{"compound": "non-crystalline In–Ga–Zn oxide with [In]:[Ga]:[Zn] = 2:2:1", "system": "Ga atom (bonded to 4 O at 1.82 to 1.96 Å), melt-quench model no. 5, without defects", "method": "LAK on r2SCAN geometries", "remark": "such values missed their lab check; a learned potential made the glass", "⁷¹Ga quadrupole coupling constant (C_Q) [MHz]": 14.9}
{"compound": "a-Si3N4 slab terminated by NH2 (4.3 nm⁻²) and NH (4.3 nm⁻²)", "system": "HfCl4 adsorbed on a full inhibitor layer of butyltrihydroxysilane (bound by Si(nBu)(OH)3 + NH2* → SiC4H11O3* + NH3; 3.4 per nm²), surface cell area 1.16 nm²", "method": "r2SCAN+rVV10", "remark": "it binds more strongly between the inhibitors; one patch of a glass that a learned potential made; the slab has a lower form", "d_min(Cl_molecule–H_inhibitor) [Å]": 2.11, "d_min(Hf_molecule–O_inhibitor) [Å]": 2.11, "h(Hf) of the precursor above the uppermost heavy atom of the unperturbed layer [Å]": -2.2, "Bader charge of the adsorbate [e]": -0.13}
{"compound": "SrPd2Bi2 intermetallic", "space_group": "#129", "system": "r2SCAN-relaxed structure", "method": "LAK", "remark": "without dispersion, so weakly bound layers or chains may lie too far apart", "Sharvin conductance per unit area through the (001) plane [×10¹⁵ S/m²]": 0.186, "Sharvin conductance per unit area through the (100) plane [×10¹⁵ S/m²]": 0.450, "Sharvin conductance per unit area through the (110) plane [×10¹⁵ S/m²]": 0.442, "Sharvin conductance per unit area through the (101) plane [×10¹⁵ S/m²]": 0.426, "Sharvin conductance per unit area through the (111) plane [×10¹⁵ S/m²]": 0.428}
{"compound": "zinc selenide ZnSe", "space_group": "#216", "system": "substitutional Cd on the Zn site at the (111) intrinsic stacking fault, charge state 0", "method": "HSE06 on r2SCAN geometries", "remark": "not checked against measurements", "ΔE_seg (site adjacent to the fault plane, nearest position, negative = segregation favored) [eV]": -0.017}
{"compound": "aqueous species Co(C2H4NO2)(H2O)4⁺", "system": "octahedral, quartet, ligand bound by 1 O on N and 1 carbonyl O, protonated at amide N; ligand, in any protonation state: acetohydroxamate", "method": "B3LYP-D4/C-PCM with no outer waters", "bond length from Co to the ligand's O on N [Å]": 2.010, "bond length from Co to the ligand's carbonyl O [Å]": 2.106, "shortest Co–O(water) distance [Å]": 2.137, "greatest cobalt–oxygen bond length to an aqua ligand [Å]": 2.174}
{"compound": "a-SiO2 (4.1 OH/nm²)", "system": "reaction O-H* + MoCl5 → O-MoCl4* + HCl at a full inhibitor layer of bis(dimethylamino)dimethylsilane (bound by SiMe2(NMe2)2 + H* → SiC4H12N* + C2H7N; 2.1 per nm²), less one molecule per cell,, surface cell area 1.45 nm²", "method": "optB88-vdW//r2SCAN+rVV10", "remark": "not checked against measurements; one patch of a glass that a learned potential made; the reference layer relaxed to a lower form; the slab has a lower form", "ΔE‡ relative to the separated reactants [eV]": -0.06, "activation barrier from the adsorbed state [eV]": 0.79, "ΔE_TS, inhibited minus uninhibited surface, each at its best site [eV]": 0.56, "reaction energy to the adsorbed products, relative to the separated reactants [eV]": -0.59, "reaction energy from the separated reactants to the separated products [eV]": -0.21}
{"compound": "tetragonal (P42/nmc) Hf0.5Zr0.5O2 doped with Al on 6.25% of the cation sites, with compensating vacancies on 1.56% and uncompensated vacancies on 3.12% of the O sites", "system": "cell and ions relaxed to zero stress, single Hf15Zr15Al2O61 SQS cell", "method": "HSE06 on r2SCAN+rVV10 geometries", "remark": "not checked against measurements", "ΔE_HOMO relative to the polar Pca2_1 phase, aligned at the anions [eV]": 0.36, "conduction band minimum relative to that of the polar Pca21 phase (aligned at the anions) [eV]": 0.19}
{"compound": "Ru (0001), bare", "system": "reaction [C2H3O2]* + Ru(dmbd)(CO)3 → [C2H3O2]Ru(dmbd)(CO)2* + CO (Ru(dmbd)(CO)3 = tricarbonyl(2,3-dimethylbutadiene)ruthenium) at a full inhibitor layer of acetic acid (bound by AcOH → C2H3O2* + ½ H2; 7.6 per nm²), 1.57 nm² surface unit cell, gas-phase pressure of 10 Pa", "method": "transition-state theory on optB88-vdW//r2SCAN+rVV10", "remark": "not checked against measurements; an unconfirmed saddle; with estimated vibrations", "Arrhenius activation energy referenced to the adsorbed state at 250 °C [eV]": 2.27, "log10 of the surface reaction rate constant relative to the adsorbed state, k in s⁻¹, T = 250 °C": -10.1, "log10 of the backward rate constant (s⁻¹) at 250 °C": 11.1, "log10 of the fraction of impinging molecules that react at 250 °C": -24.2}
{"compound": "bare (110)-oriented tungsten surface", "system": "adsorbed product of the step HfCl4 → HfCl3* + Cl*, θ = 0.88 nm⁻²", "method": "r2SCAN on r2SCAN+rVV10 geometries", "remark": "the product may have lower forms", "work function with the adsorbate present [eV]": 4.84}
{"compound": "N_O in amorphous In-Zn oxide (In:Zn = 1:5)", "system": "Fermi energy set to the CBM, with respect to ½N2 and ½O2", "method": "DFT-r2SCAN", "remark": "a learned potential made the glass; not checked against measurements, and a related check on crystals missed", "root-mean-square deviation of the formation energy from its site average, charge +1 [eV]": 0.36, "root-mean-square deviation of the formation energy from its site average, charge -1 [eV]": 0.19}
{"compound": "Si3H8 on Si-terminated C54-TiSi2(111)", "method": "rev-vdW-DF2", "remark": "some starts fell apart, so it may be short-lived", "ΔZPVE on adsorption [eV]": -0.03, "net QTAIM charge on the adsorbate [e]": -0.58, "work function shift on adsorption at 1 adsorbate per 1.36 nm² [eV]": -0.08, "highest harmonic wavenumber of the adsorbate [cm-1]": 2154}
{"compound": "a-Al2O3 (7.2 OH/nm²)", "system": "reaction O-H* + HfCp2Cl2 → O-Hf(C5H5)Cl2* + CpH (HfCp2Cl2 = dichlorobis(cyclopentadienyl)hafnium), 1.11 nm² surface unit cell, gas-phase pressure of 10 Pa", "method": "transition-state theory on rev-vdW-DF2//r2SCAN+rVV10", "remark": "this method missed its lab check on sticking probabilities; one patch of a glass that a learned potential made; the slab has a lower form; with estimated vibrations", "log10 of the surface reaction rate constant relative to the adsorbed state, k in s⁻¹, T = 250 °C": 4.7}
{"compound": "reaction MgBr(OH)(g) + e⁻ → Mg(OH)(g) + Br⁻(g)", "method": "ωB97M-V//ωB97X-D3(BJ)", "remark": "not checked against measurements", "reaction threshold energy from thermochemistry at 0 K [eV]": 0.96}
{"compound": "an antiparallel bilayer of GaS on H-MoTe2 midway between AbA BaaB and AbA CbbC stacking", "system": "sites lettered from the bottom, anions in capitals, strained to a common lattice", "method": "HSE06-D3(BJ) on r2SCAN+rVV10 geometries", "remark": "not checked against measurements", "potential step (top vacuum minus bottom vacuum) [mV]": 35.4}
{"compound": "reaction Mo((CH3)3CN)2(CH3NCH2)(N(CH3)2)* → Mo((CH3)3CN)2(N(CH3)2)* + CH3NCH2* on Si-terminated Mo3Si(110)", "method": "optB88-vdW//rev-vdW-DF2", "remark": "the same calculation in rev-vdW-DF2 missed its lab check; the barrier may be too low, as DFT didn't follow the whole path", "activation barrier relative to the adsorbed reactant [eV]": 0.37}
{"compound": "TiN(111) covered by a complete O layer continuing the N sublattice, with H on one third of the O atoms", "system": "pyridine adsorbed, surface cell area 0.93 nm²", "method": "transition-state theory on r2SCAN+rVV10", "remark": "not checked against measurements", "activation energy for molecular desorption from the Arrhenius equation at 250 °C [eV]": 0.74, "log10 of the frequency factor for molecular desorption in s⁻¹ at 250 °C": 16.5, "lg(k_des/s⁻¹), molecular desorption, T = 150 °C": 7.7, "lg(k_des/s⁻¹), molecular desorption, T = 250 °C": 9.4, "lg(k_des/s⁻¹), molecular desorption, T = 350 °C": 10.5, "lg(k_des/s⁻¹), molecular desorption, T = 450 °C": 11.3}
{"compound": "CH3C(O)2CHC(CH3)O* → CH3C(CH)O* + CH3C(O)O* on Rh(111)", "method": "r2SCAN+rVV10//rev-vdW-DF2", "remark": "not checked against measurements; the slab's lower magnetic state isn't used", "reaction energy with each species adsorbed separately [eV]": -1.46}
{"compound": "polar orthorhombic (Pca21) HfO2 with Al on 6.25% of the cation sites and compensating vacancies on 1.56% of the O sites", "system": "(111) film at -1% biaxial strain, one quasi-random Hf30Al2O63 cell, single domain, axis 1 the long one and 3 along the polarization as counted from fluorite", "method": "DFT-r2SCAN", "remark": "not checked against measurements", "elastic constant C44 [GPa]": 78, "elastic constant C55 [GPa]": 57, "elastic constant C66 [GPa]": 105}
{"compound": "zinc-blende GeSi", "space_group": "#216", "system": "cobalt substitutional on silicon", "method": "DFT-HSE06", "remark": "less sure for a partly filled d or f shell; this method missed its lab check", "charge-state transition level (0/−1) referenced to the VBM [eV]": 0.36, "charge-state transition level (0/−1) under the CBM [eV]": 0.73, "charge-state transition level (−1/−2) referenced to the VBM [eV]": 0.79, "charge-state transition level (−1/−2) under the CBM [eV]": 0.30}
{"compound": "gaseous WS2⁻", "system": "quartet, anion of: tungsten disulfide", "method": "ωB97X-D3(BJ)", "harmonic frequency ω_1 (of 3 modes, lowest first) [cm-1]": 93, "harmonic frequency ω_2 (of 3 modes, lowest first) [cm-1]": 499, "harmonic frequency ω_3 (of 3 modes, lowest first) [cm-1]": 508}
{"compound": "two-atom system of uncharged Mg and W in free space", "system": "lowest electronic state found, head-on collision, vs. center-of-mass energy", "method": "scalar-relativistic CCSD(T)", "remark": "not checked against measurements", "distance of closest approach at 300 eV [Å]": 0.763, "distance of closest approach at 1000 eV [Å]": 0.540, "distance of closest approach at 3000 eV [Å]": 0.3731}
{"compound": "amorphous In-Ga-Zn oxide (In:Ga:Zn = 4:2:3)", "system": "In atom (with a share of the trapped electrons; neighbours O at 2.13, 2.31, 2.35 and 2.35 Å; nearest metal Zn at 2.99 Å; 1.78 Å from the defect) at an O vacancy (charge 0; the missing O was bonded to 3 In and 1 Zn; nearest metals In at 1.8 Å, Zn at 1.8 Å, In at 2.5 Å, In at 3.1 Å and Zn at 3.6 Å)", "method": "HSE06 ΔSCF on r2SCAN geometries", "remark": "not checked against measurements; a learned potential made the glass", "In 3d chemical shift in binding energy, referenced to the average of all In sites in the defect-free film [eV]": -0.28}
{"compound": "a-HfO2 (6.7 OH/nm²)", "system": "tetrakis(dimethylamido)hafnium adsorbed on a full inhibitor layer of (diethylamino)trimethylsilane (bound by SiMe3(NEt2) + H* → SiC3H9* + C4H11N; 2.5 per nm²), surface cell area 1.19 nm²", "method": "ωB97M-V//r2SCAN+rVV10", "remark": "not checked against measurements; one patch of a glass that a learned potential made", "E_ads of the molecule (negative = bound) [eV]": -1.02}
{"compound": "Zn-doped wurtzite GaN with 6.25% cation substitution and compensating N vacancies on 2.08% of N sites", "system": "cell and ions relaxed to zero stress, single Ga45Zn3N47 SQS cell", "method": "r2SCAN+rVV10", "mean in-plane Born effective charge of Ga (plane normal to c) [e]": 2.60, "mean Z*_33 of Ga (3 ∥ c) [e]": 2.77, "mean in-plane Born effective charge of Zn (plane normal to c) [e]": 1.95, "mean Z*_33 of Zn (3 ∥ c) [e]": 1.53, "mean in-plane Born effective charge of N (plane normal to c) [e]": -2.61, "mean Z*_33 of N (3 ∥ c) [e]": -2.75}
{"compound": "bare a-InGaZnO4", "system": "C atom (bonded to H, O and 2 C) of intact adsorbed AlMe2(OiPr), θ = 0.86 nm⁻²", "method": "PBEsol ΔSCF on r2SCAN+rVV10 geometries", "remark": "its lab check passed, but had no case like this; one small patch, and a learned potential made the glass", "C 1s binding energy (referenced to the vacuum level of the adsorbate-free surface, calibrated to one measured line) [eV]": 291.97}
{"compound": "AlN(10-10) with coadsorbed NH2 and H, one on each first-layer Al and N atom, respectively", "system": "C atom (in C6H18HfN3; bonded to 3 H and N; one of 6 alike) of the adsorbed product of the step N-H* + Hf(NMe2)4 → N-Hf(NMe2)3* + HNMe2, θ = 1.08 nm⁻²", "method": "r2SCAN ΔSCF on r2SCAN+rVV10 geometries", "remark": "not checked against measurements; the product may have lower forms", "C 1s core-level shift with respect to C bound to 3 H and N in gas-phase Hf(NMe2)4 [eV]": -1.54, "initial-state contribution to the C 1s core-level shift relative to C bonded to 3 H and N in gas-phase Hf(NMe2)4 [eV]": -0.63, "screening contribution ΔE_scr to the C 1s XPS shift from C with 3 H and one N as nearest neighbours in Hf(NMe2)4 vapour [eV]": -0.91}
{"compound": "reaction chain-C6* → 2 CCC* on Si-terminated tetragonal MoSi2(112)", "system": "chain-C6: a chain of bare carbon atoms", "method": "rev-vdW-DF2", "remark": "this method missed its lab check", "activation barrier relative to the adsorbed reactant [eV]": 2.65}
{"compound": "O migration (outward) at TaSi2(10-12) (Si termination)", "system": "O adlayer at 4.9 at./nm² (5 at./cell), only the most weakly held atom starting below the surface, from its energetically preferred site within a depth of 2.15 Å to its preferred surface site", "method": "r2SCAN+rVV10 + harmonic transition-state theory on rescaled rev-vdW-DF2 geometries and vibrations", "remark": "not checked against measurements; the saddle leads to a state with a displaced host atom", "common logarithm of the first-order rate constant (s⁻¹) at 200 °C": 5.9, "common logarithm of the first-order rate constant (s⁻¹) at 300 °C": 7.2, "common logarithm of the first-order rate constant (s⁻¹) at 400 °C": 8.1}
{"compound": "gaseous TeH(NHtBu)", "method": "PBE0-D3(BJ)", "molecular dipole moment [D]": 1.36, "HOMO level [eV]": -6.20, "theoretical HOMO/LUMO gap, ΔE_H-L [eV]": 5.33, "zero-point vibrational energy (ZPVE) [kJ mol⁻¹]": 380.1, "S⦵(298 K) [J/(mol K)]": 386, "wavenumber of the strongest IR-active mode in the harmonic approximation [cm-1]": 2060}
{"compound": "an N vacancy near the interface of SiO2 on the polar faces of GaN", "system": "3.9 Å into the GaN from interface 1, the Ga face, (0001), of GaN against SiO2, at a site bonded to 4 Ga", "method": "DFT-r2SCAN", "remark": "one site in one model; a metastable level in HSE06; not converged with the cell's size; the same calculation in HSE06 missed its lab check", "Fermi level position above the GaN VBM where the stable charge state changes between +3 and +2 [eV]": 0.00}
{"compound": "short-circuited Pt/o-ZrO2/Pt heterostructure (polar Pca2_1 phase, all layers (111)-oriented)", "system": "6 cation planes thick, fcc Pt strained to fit the film, abrupt single-domain model, polarization counted from cubic fluorite, planes counted from the interface that the polarization points away from", "method": "r2SCAN+rVV10", "remark": "not checked against measurements", "local density of states at the Fermi energy in cation plane 1 [per eV per cation]": 0.026, "local density of states at the Fermi energy in cation plane 2 [per eV per cation]": 0.0017, "local density of states at the Fermi energy in cation plane 3 [per eV per cation]": 9.6e-05, "local density of states at the Fermi energy in cation plane 4 [per eV per cation]": 0.00013, "local density of states at the Fermi energy in cation plane 5 [per eV per cation]": 0.0022, "local density of states at the Fermi energy in cation plane 6 [per eV per cation]": 0.033}
{"compound": "additional Sb atom in F-doped silica glass (SiOF) with 7% F", "system": "defect charge +2, energetically preferred site of each cell, arithmetic mean over cells", "method": "DFT-r2SCAN", "remark": "this method missed its lab check; the glass is a bond-switching model", "separation of the antimony atom from its closest neighbor [Å]": 2.21}